tetragonal MoSi$_2$ (space group I4/mmm, tetragonal), freestanding 1.19-nm-thick (101)-oriented thin film, 12 atomic layers, both faces Si-terminated and cut 0.99 Å above the next Mo layer, 300 K, current along [1-1-1] | RPBE on rescaled r2SCAN geometries (remark: not checked against measurements) | conductance per unit width in the ballistic limit (Fermi energy shifted by -0.2 eV): 6.62 G₀/nm | conductance per unit width in the ballistic limit (Fermi energy shifted by -0.1 eV): 6.67 G₀/nm | conductance per unit width in the ballistic limit (Fermi energy shifted by +0.1 eV): 5.71 G₀/nm | conductance per unit width in the ballistic limit (Fermi energy shifted by +0.2 eV): 4.63 G₀/nm